Calculated properties

clean Si(100)-p(2×2) surface with asymmetric dimers, surface Si atom (bonded to 3 Si, and to Cl of the adsorbate; 0.3 Å below the adsorbate-free surface's top heavy atom) beside the adsorbed product of the step SiCl3* → SiCl2* + Cl* (earlier: Si2Cl6 dissociates at its bond to SiCl3; SiCl3 = trichlorosilyl), coverage 0.85 per nm² | HSE06 ΔSCF on r2SCAN+rVV10 geometries (remark: its lab check passed, but had no case like this; the product may have lower forms) | Si 2p3/2 binding energy (referenced to the vacuum level of the adsorbate-free surface, calibrated to one measured line): 105.18 eV | binding energy offset of the silicon 2p3/2 photoemission peak from the substrate's own peak: 0.89 eV